First-principles data

SrInBi (P4/nmm, #129) by r2SCAN => density ρ 6.57 g/cm3, E_hull (compound itself excluded from the hull) 196 meV per atom, cohesive energy 2.70 eV atom⁻¹, D(EF) 0.59 per eV per atom
Sc2SiTe (I4_1/amd, #141), temperature: 300 by r2SCAN (remark: without scattering by electrons; metallic, and in good metals electrons carry most of the heat; the lattice part leaves out scattering by electrons, so may be too high) => κL along the highest-κ direction at 300 K (r2SCAN, BTE) 12.45 W/(m K), isotopically pure average lattice thermal conductivity at 300 K (r2SCAN, BTE) 11.02 W/(m K), κL along a at 300 K (BTE, r2SCAN) 12.45 W/(m K), phonon thermal conductivity along b at 300 K from r²SCAN Boltzmann transport calculations 12.45 W/(m K), κL along c at 300 K (r2SCAN-BTE) 7.29 W/(m K)
SrAg2In3(100) slab (C2/m, #12) by r2SCAN => electron work function 3.90 eV
HgBeS2 (I-42d, #122) by r2SCAN+rVV10 => theoretical minimum vertical gap between the valence and conduction bands 1.89 eV
Ruddlesden-Popper distrontium iridium tetroxide by Meep, on r2SCAN => dense-line contrast of the mask 99.8 %, mask ΔBF between two pitches 15.3 nm
Na2ZnGeO4(010) slab (Pc, #7) by r2SCAN => ionization potential (IP) 5.66 eV
Na2Ti3O7 (sodium trititanate) (P2_1/m, #11), gap: own, wavelength: 546, thickness: 500 by r2SCAN with independent particles and r2SCANh's gap => polarization anisotropy of the absorption onset 0.30 eV, linear absorption coefficient at a wavelength of 546 nm 0.00 per μm, maximum theoretical power conversion efficiency (PCE) of a solar absorber layer 500 nm thick 0.0 %, ion-clamped dielectric constant within the independent-particle approximation (IPA) 4.17, Abbe coefficient 23.1
BaAu2GeS4 (I222, #23) by r2SCAN+rVV10 => density ρ 6.17 g/cm3, E_hull (compound itself excluded from the hull) 16 meV per atom, cohesive energy 4.14 eV atom⁻¹
La2Rh (R-3m, #166) by r2SCAN => heat of formation -0.60 eV atom⁻¹
Hf6PtAl2(0001) slab (P-62m, #189) by r2SCAN => specific surface energy 2.07 J/m2
Cd2BeO3 (Cmc21) by HSE06 => theoretical minimum vertical gap between the valence and conduction bands 2.41 eV, theoretical electronic band gap Eg with SOC included 2.19 eV, density ρ 6.47 g/cm3, E_hull (compound itself excluded from the hull) 60 meV per atom
Ti2Nb3Mo4 (P-3m1) by r2SCAN => heat of formation -0.10 eV atom⁻¹